Computed values

At the DD-PBE0 level, an O vacancy occupied by a single H atom in a-Ga2O3 (mean across sites) (remark: a learned potential made the glass; not checked against measurements; leaves out levels buried in the valence band, so may be too shallow) shows an occupied KS defect level relative to the CBM, charge state -1 of -3.14 eV.